DFT results

| Compound | System | Theory | Remark | Result |
|---|---|---|---|---|
| interstitial H near the interfaces of the HfO₂/SiO₂ stack on Si(001) | in a-SiO₂ at a distance of 1.4 Å from interface 1, where the upper Si(001) surface meets SiO₂, attached to 2 Si when q = +1 and 1 Si when q = -1 | HSE06 hybrid DFT | one site in one model; its rebonding leaves an atom further out short of a bond; this method missed its lab check | vertical level above valence band of Si (charge 0 to -1) 1.16 eV; relaxation energy after the vertical transition (charge 0 to -1) 0.32 eV; mass-weighted displacement ΔQ between the charge states (0/-1) 2.8 amu^½ Å |
| silicon vacancy (V_Si) in the vicinity of the Si(001)-Al₂O₃ interface | 3.0 Å into the Si from interface 2, the lower (001) face of Si against Al2O3, at a site bonded to 4 Si | HSE06 hybrid DFT | one site in one model; a nearby site is lower; a lower state of another sort isn't counted; a broken-symmetry spin state; this method missed its lab check | vertical level above valence band of Si (charge +1 to 0) 0.22 eV; relaxation energy after the vertical transition (charge +1 to 0) 0.20 eV; vertical level above valence band of Si (charge 0 to +1) -0.14 eV; relaxation energy after the vertical transition (charge 0 to +1) 0.16 eV; mass-weighted displacement ΔQ between the charge states (+1/0) 2.3 amu^½ Å |